The (0 1 0) facet of Fe3Mn (Cmmm, no. 65) (5.9-Å-thick slab) was studied in PBEsol (remark: doubtful), where its specific surface energy equals 3.00 J/m².
A free-standing 2D crystal of BiSbS3 (R3m, no. 160) (2 monolayers) was studied in PBE+D3(BJ), where its mean distance to the closest neighbouring atom equals 2.735 Å, its thickness between the outermost atoms equals 15.72 Å and its average spacing between adjacent layers equals 9.153 Å.
The (010) surface of TaNbCS (Imm2) (4.7 Å film) was studied in PBEsol, where its specific surface energy equals 2.66 J/m².
Within PBEsol, the (10-10) facet of Ru2Co3Ir (P-3m1, no. 164) (6.8-Å-thick slab) is found to have a specific surface energy of 2.89 J/m².
Within HSEsol, the neutral point defect Te_Cd (site 4 of 4) in HgCd7Se6Te2 (Amm2, no. 38) (supercell of 32 atoms) is found to have a computed largest gap near EF of 0.856 eV and a computed E_LUMO − E_HOMO of 0.856 eV.
Within PBEsol, the (110) surface of WCoCuAl (P4mm) (7.9 Å film) is found to have a net spin moment of 0.19 μB per atom.
Within PBE, CsCl-type RuSi is found to have a V/N of 12.6 Å3/atom.
Within LDA, the (11-20) facet of HgCdSSe (R3m, no. 160) (6.5-Å-thick slab) is found to have an ionization potential of 5.86 eV.
The (1 1 0) facet of zinc-blende ZnTe (6.4-Å-thick slab) was studied in HSE06@PBE, where its computed minimum direct band gap equals 2.785 eV. Measurements on bulk ZnTe (F-43m) find a band gap of 2.3 eV (bulk).
HfTiW2O8 (P1) was studied in MACE-MPA-0 (machine-learned potential), where its Voigt–Reuss–Hill shear modulus equals 60.23 GPa, its Young's modulus (Voigt–Reuss–Hill average) equals 161.9 GPa, its frequency of the highest optical mode at Γ in the computed cell equals 620.3 cm^-1, its energy of mixing ΔE_mix (reference states: HfWO4 and TiWO4, both in space group Pc) equals 3.340 meV per atom, its Poisson's ratio (Hill) equals 0.344 and its longitudinal sound speed in the polycrystalline material equals 5.346 km/s.
hexagonal close-packed Zr was studied in PBEsol, where its density of states within about 0.4 eV of the Fermi energy equals 1.132 states/eV per atom.
B2 FeCo was studied in PBEsol, where its maximum spin magnetic moment on a single atom equals 2.721 μB. In experiments on it, the ordered moment is 3.05 μB (ordered CsCl type, for Fe, approximate).
monoclinic InSe (C2/m, no. 12) was studied in MACE-MPA-0 (machine-learned potential) (remark: doubtful: it includes the strain energy of another functional's geometry), where its formation energy per atom equals -0.47 eV atom⁻¹. In the lab, InSe (phase not stated) shows a formation enthalpy of -28.2 kcal/mol (298 K, combustion calorimetry).
The (10-10) surface of AuFeTe2 (P-3m1) (3.6 Å film) was studied in PBEsol (remark: doubtful), where its mean distance to the closest neighbouring atom equals 2.610 Å, its z_max − z_min of the slab's atomic positions equals 2.096 Å and its shortest interatomic distance d_min equals 2.568 Å.
Within r²SCAN+rVV10, a free-standing 2D crystal of 1T-TiSe2 (2 monolayers) is found to have a work function φ of 5.49 eV.
The neutral point defect Rb_Ba (site 1 of 2) in Ba6KRb (P-6m2, no. 187) (supercell of 24 atoms) was studied in PBE, where its density of states within about 0.4 eV of the Fermi energy equals 1.114 states/eV per atom.
Within PBE+D3, the (11-20) facet of AlGa2P3 (P3m1, no. 156) (5.8-Å-thick slab) is found to have an electron affinity of 5.01 eV.
Within PBEsol, the (1 1 0) facet of alpha-HAlO2 (4.1-Å-thick slab) is found to have an ionization potential of 6.63 eV.
InGa3AlPAs4 (Cm) was studied in LAK (remark: doubtful: it includes the strain energy of another functional's geometry), where its energy of mixing ΔE_mix (reference states: Ga4AlPAs4 and In4AlPAs4, both in space group Imm2) equals 12.33 meV per atom.
CoFeO2 (P4/mmm, no. 123) was studied in revPBE (remark: not the ground state), where its density of states within about 0.2 eV of the Fermi energy equals 0.787 states/eV per atom, its average Fermi velocity equals 1.345 10⁵ m/s, its spin polarization near the Fermi level equals -91.10 % and its maximum spin magnetic moment on a single atom equals 3.715 μB.
The (11-20) facet of AlInMgO4 (R3m, no. 160) (4.9-Å-thick slab) was studied in PBEsol, where its ionization potential equals 5.65 eV.
Within PET-OMat-S (machine-learned potential), the (001) surface of In3GaBi4 (I-42m) (9.8 Å film) is found to have a specific surface energy of 0.13 J/m².
TiC (P6_3/mmc, no. 194) was studied in LDA, where its density of states within about 0.4 eV of the Fermi energy equals 0.143 states/eV per atom.
A free-standing 2D crystal of In2SbI (P6_3mc, no. 186) (3 monolayers) was studied in r²SCAN+D3(BJ) (remark: doubtful: the gap is so narrow that the bands may be crossed or inverted), where its computed minimum direct band gap equals 0.510 eV.
Within PBEsol, the (0 1 0) facet of MoGeSi (P2_1/m, no. 11) (5.1-Å-thick slab) is found to have a density of states within about 0.2 eV of the Fermi energy of 0.591 states/eV per atom.
Within PBEsol, the (0001) surface of 4H-Cu (P63/mmc) (6.2 Å film) is found to have a specific surface energy of 1.62 J/m². Measurements on Cu (Fm-3m) find a mean surface energy of 1.725 J/m² (crystal-vapour).
BiSnSbS4 (R3m, no. 160) was studied in GLLB-SC, where its computed minimum direct band gap equals 1.109 eV.
A free-standing 2D crystal of TiMgSnTe4 (R3m, no. 160) (2 monolayers) was studied in LDA (remark: doubtful), where its work function φ equals 5.06 eV.
The point defect Hg_In (site 2 of 3) in GaIn3Se3S (P3m1, no. 156) (1 out of 12) was studied in PBE+D3(BJ) (remark: doubtful: the moment doesn't fit the electron count, so bands are partly filled on this k-mesh), where its total magnetic moment per cell equals 0.544 μB and its maximum spin magnetic moment on a single atom equals 0.020 μB.
Within PBEsol, SnMn3 (P6_3/mmc, no. 194) (remark: doubtful) is found to have a density of states within about 0.2 eV of the Fermi energy of 0.923 states/eV per atom and a spin polarization near the Fermi level of 1.13 %.
Within MACE-MPA-0 (machine-learned potential), the (0 1 0) facet of Al6NbTa (C2/m, no. 12) (7.7-Å-thick slab) is found to have a specific surface energy of 2.04 J/m².
Within WC, the (1 1 0) facet of NiPtFe2 (Pmmm, no. 47) (6.4-Å-thick slab) is found to have a density of states within about 0.2 eV of the Fermi energy of 0.851 states/eV per atom, a spin polarization near the Fermi level of -65.17 % and a maximum spin magnetic moment on a single atom of 2.843 μB.